Simulation summary

compound; case; functional; remark; result
formation of [Pd(C10H12N2O8)]²⁻ and 4 H2O from aqueous [Pd(H2O)4]²⁺ and C10H12N2O8⁴⁻; ligand, in any protonation state: ethylenediaminetetraacetate; ωB97M-V/C-PCM//B3LYP-D4 with no outer waters; the same calculation in ωB97M-V/SMD missed its lab check; log10 of the binding constant at 25 °C 69.7
the aqueous equilibrium [Zn(NO3)2(H2O)4] + NO3⁻ ⇌ [Zn(NO3)3(H2O)3]⁻ + H2O; ligand, in any protonation state: nitrate; PBE0-D3(BJ)/SMD//B3LYP-D4 with 12 explicit outer waters; "the same calculation in ωB97M-V/SMD missed its lab check; the method's mean absolute error on like measurements is 3.3 log units"; log10 of the binding constant at 25 °C -0.6
[Ce(H3SiO4)(H2O)7]³⁺ + H3SiO4⁻ ⇌ [Ce(H3SiO4)2(H2O)6]²⁺ + H2O in water; ligand, in any protonation state: silicate; LC-ωPBE-D3(BJ)/SMD//B3LYP-D4 with no outer waters; "the same calculation in ωB97M-V/SMD missed its lab check; the method's mean absolute error on like measurements is 10.4 log units"; log10 of the binding constant at 25 °C 20.8
aqueous complex-formation reaction Ce(C2H3O2)2(H2O)6⁺ + C2H3O2⁻ = Ce(C2H3O2)3(H2O)4⁰ + 2 H2O; ligand, in any protonation state: acetate; ωB97M-V/SMD//B3LYP-D4 with 12 explicit outer waters; "this method missed its lab check; the method's mean absolute error on like measurements is 2.5 log units"; "log10 of the binding constant at 25 °C 0.9; standard Gibbs energy of reaction at 25 °C -5.0 kJ/mol"
aqueous [Al(C6H4O2)2(H2O)2]⁻ + C6H4O2²⁻ ⇌ [Al(C6H4O2)3]³⁻ + 2 H2O; ligand, in any protonation state: catecholate; ωB97M-V/C-PCM//B3LYP-D4 with no outer waters; the same calculation in ωB97M-V/SMD missed its lab check; log10 of the binding constant at 25 °C 24.7
[Ce(H2O)8]³⁺ + C7H5O2⁻ ⇌ [Ce(C7H5O2)(H2O)7]²⁺ + H2O in water; ligand, in any protonation state: benzoate; ωB97M-V/C-PCM//B3LYP-D4 with no outer waters; the same calculation in ωB97M-V/SMD missed its lab check; log10 of the binding constant at 25 °C 15.2
conversion of [Cu(C2H3O2)2(H2O)3] to [Cu(C2H3O2)3(H2O)2]⁻ in water by uptake of one C2H3O2⁻ anion and loss of H2O; ligand, in any protonation state: acetate; ωB97M-V/SMD//B3LYP-D4 with 12 explicit outer waters; "this method missed its lab check; the method's mean absolute error on like measurements is 2.5 log units"; "log10 of the binding constant at 25 °C 2.6; standard Gibbs energy of reaction at 25 °C -14.9 kJ/mol"
solution-phase step [Sn(C2H3N3)(H2O)3]²⁺ + C2H3N3 → [Sn(C2H3N3)2(H2O)3]²⁺ (solvent: water); ligand, in any protonation state: 1,2,4-triazole; PBE0-D3(BJ)/SMD//B3LYP-D4 with no outer waters; "the same calculation in ωB97M-V/SMD missed its lab check; the method's mean absolute error on like measurements is 10.0 log units"; log10 of the binding constant at 25 °C -0.2
substitution of C2H3N3 for H2O in aqueous [Pd(C2H3N3)(H2O)3]²⁺ to form [Pd(C2H3N3)2(H2O)2]²⁺; ligand, in any protonation state: 1,2,4-triazole; PBE0-D3(BJ)/SMD//B3LYP-D4 with no outer waters; "the same calculation in ωB97M-V/SMD missed its lab check; the method's mean absolute error on like measurements is 10.0 log units"; log10 of the binding constant at 25 °C 9.4
[Ce(H2O)8]³⁺(aq) + C2O4²⁻(aq) ⇌ [Ce(C2O4)(H2O)7]⁺(aq) + H2O; ligand, in any protonation state: oxalate; PBE0-D3(BJ)/SMD//B3LYP-D4 with 12 explicit outer waters; "the same calculation in ωB97M-V/SMD missed its lab check; the method's mean absolute error on like measurements is 3.3 log units"; log10 of the binding constant at 25 °C 6.9
aqueous complex-formation reaction Cu(H2O)4⁺ + C5H10NO2S⁻ = Cu(C5H10NO2S)(H2O)2⁰ + 2 H2O; ligand, in any protonation state: L-methioninate; PBE0-D3(BJ)/SMD//B3LYP-D4 with 12 explicit outer waters; "the same calculation in ωB97M-V/SMD missed its lab check; the method's mean absolute error on like measurements is 3.3 log units"; log10 of the binding constant at 25 °C 11.1
the aqueous equilibrium [Ag(CH2N5)(H2O)] + CH2N5⁻ ⇌ [Ag(CH2N5)2]⁻ + H2O; ligand, in any protonation state: 5-aminotetrazolate; ωB97M-V/C-PCM//B3LYP-D4 with no outer waters; the same calculation in ωB97M-V/SMD missed its lab check; log10 of the binding constant at 25 °C 7.8
formation of [Mn(C2H8N2)2(H2O)2]²⁺ from [Mn(C2H8N2)(H2O)4]²⁺ and C2H8N2 with release of 2 H2O in aqueous solution; ligand, in any protonation state: ethylenediamine; PBE0-D3(BJ)/SMD//B3LYP-D4 with no outer waters; "the same calculation in ωB97M-V/SMD missed its lab check; the method's mean absolute error on like measurements is 10.0 log units"; log10 of the binding constant at 25 °C 8.2
the aqueous equilibrium [VO(H2O)5]²⁺ + C2O4²⁻ ⇌ [VO(C2O4)(H2O)3] + 2 H2O; ligand, in any protonation state: oxalate; PBE0-D3(BJ)/SMD//B3LYP-D4 with no outer waters; "the same calculation in ωB97M-V/SMD missed its lab check; the method's mean absolute error on like measurements is 10.0 log units"; log10 of the binding constant at 25 °C 22.2